According to optB88-vdW//r2SCAN+rVV10, bis(acetylacetonato)dicarbonylruthenium adsorbed on a full inhibitor layer of (dimethylamino)trimethylsilane (bound by SiMe3(NMe2) + H* → SiC3H9* + C2H7N; 2.8 per nm²) on amorphous SiO2 surface with an OH density of 4.1 nm⁻² (1.45 nm² supercell) (remark: not checked against measurements; one patch of a glass that a learned potential made; the slab has a lower form) has an E_ads of the molecule (negative = bound) of -1.16 eV.